Simulation summary

We ran r2SCAN on GaIn2P3 (I-4m2) (2 GPa) and found that its mean atomic volume is 23 Å^3/atom.
When KCsSe (P42/mmc) is calculated with SG4, the formation enthalpy is -1.0 eV atom⁻¹.